| formula | system | method | remark | gain of s electrons in the atom's sphere (relative to the same atom without the defect) |
|---|---|---|---|---|
| am-InGaZnO4 | In atom (with a share of the trapped electrons; neighbours O at 2.12, 2.15, 2.26 and 2.29 Å; nearest metal Zn at 2.99 Å; 2.86 Å from the defect) at interstitial H (charge -1; as a hydroxyl; nearest metals Zn at 2.6 Å, Zn at 2.7 Å, In at 2.7 Å, In at 2.9 Å and Zn at 3.4 Å) | r2SCAN meta-GGA | a learned potential made the glass; it may ionize in a larger cell; metals trap two of the electrons, and in HSE06 such forms are almost never as stable as charge +1 | 0.13 |